{"formula": "Ag₃MnBr₆Cl₂", "sg": "C2/m", "xc": "r²SCAN+U+rVV10", "electronic DOS at the Fermi energy [per eV per atom]": 0.59}
{"formula": "MnAu₄Zn₇", "sg": "P1̄", "xc": "r2SCAN", "electronic DOS at the Fermi energy [per eV per atom]": 0.27}
{"formula": "La₃Ag₄P₄O₂", "sg": "I4/mmm", "xc": "r2SCAN", "electronic DOS at the Fermi energy [per eV per atom]": 0.20}
{"formula": "Fe₃Ni₇Pd₂", "sg": "C2/m", "xc": "r2SCAN", "electronic DOS at the Fermi energy [per eV per atom]": 0.87}
{"formula": "Sr3Ga4Ge2", "sg": "C2/m", "xc": "r2SCAN", "electronic DOS at the Fermi energy [per eV per atom]": 0.28}
{"formula": "Y2FeIn8", "sg": "P4/mmm", "xc": "r2SCAN", "electronic DOS at the Fermi energy [per eV per atom]": 0.35}
{"formula": "Mg₃AgGa₁₂", "sg": "P4/mmm", "xc": "r2SCAN", "electronic DOS at the Fermi energy [per eV per atom]": 0.32}
{"formula": "CuAu₇", "sg": "Fm3̄m", "xc": "r2SCAN", "electronic DOS at the Fermi energy [per eV per atom]": 0.26}
{"formula": "TaNbIr₂", "sg": "P4/mmm", "xc": "r2SCAN", "electronic DOS at the Fermi energy [per eV per atom]": 0.73}
{"formula": "YFe3", "sg": "R-3m", "xc": "r2SCAN", "electronic DOS at the Fermi energy [per eV per atom]": 0.58}
{"formula": "Ba4InO2", "sg": "Ima2", "xc": "r²SCAN+rVV10", "electronic DOS at the Fermi energy [per eV per atom]": 0.25}
{"formula": "Ti4FePt5", "sg": "P4/mmm", "xc": "r2SCAN", "electronic DOS at the Fermi energy [per eV per atom]": 0.82}